First-principles data

the complexation equilibrium [Cd(NH2OH)(H2O)5]²⁺ + NH2OH ⇄ [Cd(NH2OH)2(H2O)5]²⁺ in water (ligand, in any protonation state: hydroxylamine) was studied in r2SCAN-D4/SMD//B3LYP-D4 with no outer waters (remark: the same calculation in ωB97M-V/SMD missed its lab check; the method's mean absolute error on like measurements is 8.8 log units), where its log10 of the complex formation constant at 25 °C equals 1.5. Within LAK on r2SCAN geometries, a Ga atom (neighbours O at 1.85, 1.91 and 1.92 Å; nearest metal Ga at 2.91 Å; 1.83 Å from the defect) with the most spin in its sphere at an O vacancy (charge +1; the missing O was bonded to 1 Ga and 3 Zn; nearest metals Ga at 1.8 Å, Zn at 2.1 Å, Zn at 2.7 Å, Ga at 2.8 Å and Zn at 3.1 Å) in amorphous oxide of Ga and Zn in the atomic ratio 1:1 (remark: a learned potential made the glass; this form is never the stable one in HSE06) is found to have a spin-up minus spin-down s-electron count in the atomic PAW sphere of 0.153 electrons, a l = 1 projected spin population in the atom's PAW augmentation sphere of 0.124 electrons and an on-site d spin population (PAW sphere) of 0.004 electrons. Within r2SCAN + T-matrix and Boltzmann transport, the Ni_C defect in zinc-blende silicon carbide (q = +2, Ni relaxed into a vacancy–Ni_i-like complex, phonon–electron scattering omitted, n_def = 1 × 10^20 cm^-3) (remark: this method missed its lab check on dopants that give free carriers; the defect's scattering is probably a little low; may not be converged in the phonon mesh) is found to have a drop in κ_lat at T = 300 K of 65 % and a defect contribution to the thermal resistivity at 300 K of 3.7 m K/kW. Within r2SCAN on r2SCAN+rVV10 geometries, an In atom (in C2H6In; bonded to 2 C, and to 2 O of the surface) of reacted InMe3 (split into C2H6In (on O) and CH3 (on Al)) on amorphous Al2O3 with a surface OH density of 7.2 nm⁻² (surface coverage 0.90 nm⁻²) (remark: one small patch, and a learned potential made the glass; the surface is metastable, as it has a lower form; other products may be lower) is found to have a net Bader charge of the indium atom in the ground state of 1.45 e, a final-state partial charge on In from Bader analysis, including the charge of the core hole of 1.83 e and a Bader electrons gained by the adsorbate upon core-hole creation (overestimates the charge transfer) of 0.23. Within DFT-PBEsol, the band of the antisymmetric deformation of SiH3 bonded to Si (2 modes per cell) at the reacting site after the step SiH4(g) → SiH3* + H* (at the two atoms of one dimer (bare Si and bare Si)) on clean Si0.75Ge0.25(001)-2×1 (2.4 nm² surface cell) (remark: not checked against measurements; the product may have lower forms; rough, from few k-points) is found to have an absolute IR intensity A per cell (E ∥ surface, both directions summed) of 110 km/mol. the process BF2(NH3)(g) + e⁻ → BF(NH3)(g) + F⁺(g) + 2e⁻ was studied in PBE0-D3(BJ)//ωB97X-D3(BJ) (remark: not checked against measurements; a ligand is only loosely held, with no true bond), where its thermochemical onset at 0 K equals 23.24 eV. SiH3OH* → SiH3* + OH* on Ru(10-15) was studied in r2SCAN+rVV10//rev-vdW-DF2 (remark: the same calculation in rev-vdW-DF2 missed its lab check; it probably has a faster way to split; only an estimate, as no saddle converged; a reactant or product has no intact minimum), where its transition-state energy relative to the gas-phase reactant equals -2.02 eV. An In atom (bonded to 4 O and 1 H; to 5 O without the defect; 1.97 Å from the defect) at an O vacancy holding one H (charge -1; as H on metal; the missing O was bonded to 1 In and 2 Zn; nearest metals Zn at 1.9 Å, In at 2.2 Å, Zn at 2.4 Å, Ga at 3.0 Å and Zn at 3.5 Å) in am-InGaZnO4 was studied in DFT-r2SCAN (remark: not checked against measurements; a learned potential made the glass; metals trap two of the electrons, and in HSE06 such forms are almost never as stable as charge +1; without the cell's charged background, about 0.2 eV higher per unit of positive charge; with the core hole its sign may differ), where its initial-state ΔBE(In 1s) vs. the In mean in the defect-free film equals 0.58 eV and its initial-state In 1s core-level binding energy shift relative to the same atom in the defect-free structure equals 0.47 eV.